At the r2SCAN (VASP, relaxed) level, a-Ti₀.₅₀Si₀.₅₀/Si (contact sample 15, dopant: Sb_Si, plane 3, site 4, NN: 4 Si) shows an impurity segregation energy from the bulk of -0.66 eV, an electron injection barrier shift of -0.449 eV and a dopant-induced volume change of 8.61 Å^3. At the HSE06 (our DFT code, unrelaxed) level, sample 4 of the contact of amorphous Ti₀.₅₀(Si,Ge)0.50 on Si₀.₅Ge₀.₅ with Ge replaced by Al at plane 4, site 3 (1 Ge and 3 Si neighbours) shows an impurity segregation energy from the bulk of -0.39 eV and an electron injection barrier shift of 0.696 eV. According to r2SCAN (our DFT code, on VASP's structure), a substitutional antimony impurity at the Si₀.₅Ge₀.₅/amorphous Ti₀.₃₃(Si,Ge)0.67 junction (sample 4, atomic plane 3, germanium site 4, adjacent to 1 titanium, 1 germanium and 3 silicon atoms) has an impurity segregation energy from the bulk of -0.36 eV and an electron injection barrier shift of -0.207 eV. At the HSE06 + spin-orbit coupling level, a-Co₀.₅₀Si₀.₅₀/Si (contact sample 2, dopant: P_Si, plane 2, site 2, NN: 4 Si) shows an impurity segregation energy from the bulk of -1.23 eV and an electron injection barrier shift of -0.450 eV. At the r2SCAN (VASP, unrelaxed, k points: 4, spin orbit: False) level, a substitutional tin impurity at the Si₀.₅Ge₀.₅/amorphous Ni₀.₅₀(Si,Ge)0.50 junction (sample 2, atomic plane 1, germanium site 3, adjacent to 1 nickel, 1 germanium and 2 silicon atoms) shows an impurity segregation energy from the bulk of -0.25 eV and an electron injection barrier shift of -0.006 eV. According to HSE06 + spin-orbit coupling, Sb for Ge in plane 3 (site 1, with 4 Ge as neighbours) at a contact of amorphous Ti0.50Ge0.50 on Ge, sample 1 has an impurity segregation energy from the bulk of -0.47 eV and an electron injection barrier shift of -0.434 eV. According to r2SCAN (VASP, unrelaxed), S substituting for Si in plane 3 (site 1, 4 Si neighbors) at the a-Ti₀.₅₀Si₀.₅₀/Si interface, wide sample 7 has an impurity segregation energy from the bulk of -1.14 eV and an electron injection barrier shift of -0.432 eV. According to HSE06 + spin-orbit coupling, substitutional As on Si site 4 (4 Ti and 3 Si neighbors) in layer 1 of the a-Ti₀.₅₀Si₀.₅₀/Si interface (sample 1) has an impurity segregation energy from the bulk of -1.21 eV and an electron injection barrier shift of 0.105 eV. At the r2SCAN (our DFT code, on VASP's structure, k points: 4, spin orbit: False) level, a-Ti₀.₅₀Si₀.₅₀/Si (contact sample 14, dopant: Sn_Si, plane 4, site 1, NN: 4 Si) shows an impurity segregation energy from the bulk of -0.05 eV and an electron injection barrier shift of 0.009 eV. At the HSE06 + spin-orbit coupling level, P for Si in plane 2 (site 1, with 4 Si as neighbours) at a contact of amorphous Hf0.50Si0.50 on Si, sample 4 shows an impurity segregation energy from the bulk of -0.85 eV and an electron injection barrier shift of -0.285 eV. According to r2SCAN (our DFT code, unrelaxed, k points: 4), sample 4 of an amorphous Ti₀.₃₃(Si,Ge)0.67 contact on Si₀.₅Ge₀.₅ with the B dopant next to 1 Ti at void site 2 of the film has an impurity segregation energy from the bulk of -0.21 eV and an electron injection barrier shift of -0.001 eV. According to r2SCAN (VASP, unrelaxed, k points: 4), Ga for Si in plane 3 (site 3, with 4 Si as neighbours) at a contact of amorphous Ni0.50Si0.50 on Si, sample 4 has an impurity segregation energy from the bulk of -0.21 eV and an electron injection barrier shift of 0.264 eV.